Computed values

Q: What does r2SCAN+SOC give for a tetragonal Nb$_2$HfCN$_2$(110) slab [No. 107] (6.7 Å film) (remark: doubtful: it includes the strain energy of another functional's geometry)?
A: The surface energy is 1.61 J/m2.

Q: What does r²SCAN give for cubic thulium antimonide [No. 225]?
A: The calculated band gap is 0.00 eV.

Task: estimate the HSE result for the (11-20) surface of trigonal indium aluminum nitride (In$_2$AlN$_3$) [No. 164] (9.4 Å film).
Answer: electron affinity 4.68 eV

Task: estimate the optB88-vdW result for a neutral Pt interstitial (Pt$_{\mathrm{i}}$) in trigonal Sc$_6$PtBi$_2$ intermetallic [No. 157] (27-atom cell, from the pure elements) (remark: doubtful: it includes the strain energy of another functional's geometry).
Answer: defect formation energy -0.83 eV

Task: estimate the HISS result for the (11-20) surface of trigonal strontium copper selenide (SrCu$_2$Se$_2$) [No. 164] (8.2 Å film).
Answer: calculated smallest direct gap 2.277 eV

Task: estimate the r²SCAN result for a monoclinic ordered Bi$_2$S$_{2.5}$Se$_{0.5}$(010) slab [No. 12] (8.1 Å film).
Answer: mean distance to the nearest neighbour 2.580 Å, distance between the film's outermost nuclei 6.740 Å and shortest distance between two atoms 2.482 Å

Q: What does LDA give for the (010) surface of orthorhombic yttrium tungsten oxide (YWO$_4$) [No. 65] (13.8 Å film)?
A: The density of states within about 0.2 eV of the Fermi level is 0.527 states/eV per atom.

Q: What does HSE give for a trigonal ordered In$_{0.25}$Al$_{0.75}$As$_{0.75}$Sb$_{0.25}$(11-20) slab [No. 156] (6.2 Å film)?
A: The surface energy is 0.61 J/m2.

Task: estimate the r2SCAN0 result for a Sb atom occupying a Co lattice site (Sb$_{\mathrm{Co}}$) in monoclinic lithium cobalt tin sulfide (Li$_2$CoSnS$_4$) [No. 7] (1 in 4) (remark: doubtful).
Answer: calculated widest gap near the Fermi level 1.629 eV
Measurements on undoped Li2CoSnS4 (monoclinic, Pc) find a band gap of 2.42 eV.

Q: What does vdW-DF-cx give for a thin film exposing the (100) face of hafnium niobium silicide (HfNb$_2$Si$_2$) (about 10 Å thick (on the ordered crystal's own axes), with Zr for the outermost Nb)?
A: The calculated band gap is 0.00 eV.

Task: estimate the r2SCAN50 result for monoclinic indium bismuth oxide (InBiO$_4$) [No. 13] (remark: doubtful).
Answer: calculated widest gap near the Fermi level 4.087 eV

Task: estimate the HSE12 result for the (001) surface of barite (barium sulfate) (3.6 Å film).
Answer: electron affinity 1.49 eV

Task: estimate the GGA-PBEsol result for a neutral Cu-on-In antisite (10-fold site) in CaCu4In8 [C2/m] (26-atom cell, from the pure elements).
Answer: defect formation energy -0.41 eV

Q: What does RS-DDH give for a neutral Fr vacancy defect (v$_{\mathrm{Fr}}$) (6-fold site) in tetragonal francium lutetium fluoride (Fr$_3$LuF$_6$) [No. 87] (30-atom cell) (remark: doubtful: the run may have ended in a false, metastable or unconverged electronic or spin state)?
A: The calculated widest gap near the Fermi level is 8.482 eV, the calculated gap between filled and empty levels is 0.000 eV and the largest spin moment on one atom is 0.067 μB.

Q: What does PBEsol+D3(BJ) give for the (100) surface of CaAu2Si2 [I4/mmm] (10.8 Å film)?
A: The work function is 4.29 eV.

Task: estimate the HSE result for orthorhombic Ag$_3$AsSe$_4$ [No. 31].
Answer: calculated widest gap near the Fermi level 0.822 eV and calculated gap between filled and empty levels 0.767 eV

Q: What does GGA-PBEsol give for Si substituting for C in SrCO3 [Imm2] (1 in 8)?
A: The substitution energy is -1.33 eV.

Q: What does PET-OMat-S (machine-learned potential) give for a neutral N vacancy defect (Va$_{\mathrm{N}}$) (5-fold site) in orthorhombic barium vanadium nitride (Ba$_2$VN$_3$) [No. 63] (36-atom cell, from the pure elements)?
A: The defect formation energy is 2.37 eV.

Task: estimate the GGA-PBEsol result for a Si atom occupying a Ge lattice site (Si$_{\mathrm{Ge}}$) in orthorhombic titanium ruthenium germanide (TiRuGe) [No. 62] (1 in 8).
Answer: substitution energy -0.72 eV

Q: What does AM05 give for cubic TiNb$_3$Co$_8$Al$_4$ intermetallic [No. 221] (remark: doubtful: it includes the strain energy of another functional's geometry)?
A: The energy of mixing from TiCo2Al and NbCo2Al in the Fm-3m structure is 3.664 meV/atom.

Q: What does HSE give for triclinic ordered Cs$_2$SeTe$_{0.5}$S$_{1.5}$ [No. 1]?
A: The density is 3.841 g/cm³, the mean distance to the nearest neighbour is 2.804 Å, the lattice constant a is 6.997 Å, the lattice constant b is 7.056 Å, the lattice constant c is 8.505 Å and the mean distance from S to its nearest neighbour is 2.215 Å.

Q: What does GGA-PBEsol give for a neutral O vacancy defect (v$_{\mathrm{O}}$) (site 3 of 4) in orthorhombic ordered Hf$_{0.5}$Ti$_{0.5}$WO$_4$ [No. 35] (24-atom cell)?
A: The density of states within about 0.4 eV of the Fermi level is 0.392 states/eV per atom.

Q: What does r²SCAN give for a B atom occupying a P lattice site (B$_{\mathrm{P}}$) in tetragonal strontium scandium phosphide (SrScP) [No. 129] (1 in 8)?
A: The lattice constant a is 4.211 Å, the lattice constant c is 9.708 Å, the mean distance from the doped site to its 4 nearest neighbours is 2.366 Å and the change in volume per atom is 0.455 %.

Q: What does HSE give for the (10-10) surface of rhombohedral Sc$_4$Ru$_3$Ga intermetallic [No. 166] (3.9 Å film)?
A: The work function is 3.08 eV.